1. Ti3Ru8Al5 [I4mm], neutral Ru vacancy (site 4 of 4), 32-atom cell, from the pure elements: PET-OMat-S (machine-learned potential) formation enthalpy 1.92 eV
2. Ba4AgIn [P4/mmm], Pb substituting for Ag, 1 in 4: hybrid DFT (HSE06) near-Fermi-level density of states (DOS, window half-width ≈ 0.4 eV) 0.784 states/eV per atom
3. Zr4SnS8 [R-3m, No. 166]: SG4 near-Fermi-level density of states (DOS, window half-width ≈ 0.4 eV) 0.393 states/eV per atom
4. NiNbO4 [C2/m], (001) surface, 18.4 Å film: DFT (PBEsol) near-Fermi-level density of states (DOS, window half-width ≈ 0.2 eV) 0.233 states/eV per atom, near-E_F spin polarization 4.30 %, max. atomic spin moment m_s 0.946 μB
5. Mg2Eu, (10-10) film, about 11 Å thick, with Sr for the outermost Eu: hybrid DFT (HSE06) near-Fermi-level density of states (DOS, window half-width ≈ 0.2 eV) 0.660 states/eV per atom, near-E_F spin polarization 4.14 %, max. atomic spin moment m_s 7.146 μB
6. CaLaAuSn [F-43m], neutral Au-on-La antisite, 32-atom cell, from the pure elements: DFT (r2SCAN) (remark: doubtful) formation enthalpy 2.15 eV
7. In2Ti2O7 [C2/m], (110) surface, 5.2 Å film: hybrid DFT (HSE06) calculated band gap 4.50 eV
8. NaH2I [P2_1/m, No. 11]: HSE06+D3 unit-cell parameter a 4.451 Å, unit cell dimension b 4.480 Å, unit-cell parameter c 9.497 Å, density ρ 2.666 g/cm³, average nearest-neighbor distance 1.824 Å, angle between the a and c axes of the conventional cell 91.76 °
9. Hf7ZrN8 [P-1, No. 2]: DFT (r2SCAN) near-Fermi-level density of states (DOS, window half-width ≈ 0.4 eV) 0.306 states/eV per atom
10. Fe2NiB2 [Immm, No. 71]: DFT (PBEsol) unit-cell parameter a 3.022 Å, unit cell dimension b 4.358 Å, unit-cell parameter c 6.394 Å, density ρ 7.573 g/cm³, average nearest-neighbor distance 1.957 Å, average nearest-neighbor distance around Fe (CN = 4) 2.150 Å
11. Au4Cu4Ge [I4/mmm], (001) surface, 7.5 Å film: DFT (PBEsol) surface energy per unit area 1.23 J/m^2
12. RhCo2 [Fd-3m], neutral Rh vacancy, 24-atom cell, Co-rich: DFT (r2SCAN) formation enthalpy 2.47 eV
13. ZrOsFeSn [P-43m, No. 215]: OFR2 near-Fermi-level density of states (DOS, window half-width ≈ 0.4 eV) 0.319 states/eV per atom
14. Au5Sb3 [Pmm2, No. 25], neutral V_Sb defect (site 1 of 3), 32-atom cell, Au-rich: TM (remark: doubtful: it includes the strain energy of another functional's geometry) formation enthalpy 0.48 eV
15. Pt8Cu [I4/mmm]: SG4 near-Fermi-level density of states (DOS, window half-width ≈ 0.4 eV) 1.337 states/eV per atom
16. Zr2Si [I4/mcm], Pd substituting for Si, 1 in 8: DFT (r2SCAN) near-Fermi-level density of states (DOS, window half-width ≈ 0.4 eV) 0.660 states/eV per atom
17. FeCoPd2(100) [I4/mmm, No. 139], 5.6 Å film: DFT-LDA workfunction 4.86 eV
18. Cu2HfSe3 [P21/m], neutral Cu-on-Hf antisite, 24-atom cell, from the pure elements: vdW-DF-C09 (remark: doubtful: it includes the strain energy of another functional's geometry) formation enthalpy 4.54 eV
19. MgLa12In3 [P4/mmm, No. 123], neutral V_La defect (site 1 of 5), 32-atom cell, from the pure elements: hybrid DFT (HSE06) (remark: doubtful: it includes the strain energy of another functional's geometry) formation enthalpy 0.70 eV
20. ZrPt7Si2 [I4/mmm], (100) surface, 6.0 Å film: optPBE-vdW near-Fermi-level density of states (DOS, window half-width ≈ 0.2 eV) 0.593 states/eV per atom
21. RuCo2PtAl4(11-20) [R-3m, No. 166], 4.1 Å film: hybrid DFT (HSE06) (remark: doubtful) workfunction 4.62 eV
22. Au3GaSn(010) [P2_1/m, No. 11], 8.4 Å film: WC near-Fermi-level density of states (DOS, window half-width ≈ 0.2 eV) 0.349 states/eV per atom
23. PbAl2SnO6 [Amm2, No. 38]: DFT (r2SCAN) electron band mass 0.61 m0
24. La4PdAg3 [P4/mmm, No. 123], Cd_Pd defect, 1 in 4: DFT (r2SCAN) unit-cell parameter a 3.787 Å, unit-cell parameter c 15.17 Å, mean dopant–neighbour distance over the 8 closest atoms 3.326 Å, change in cell volume per atom 0.929 %